Simulation summary

Calculations on Tl<sub>2</sub>CdSnS<sub>4</sub> [Pmma] with HSE06 hybrid DFT yield a theoretical minimum direct band gap of 0.83 eV.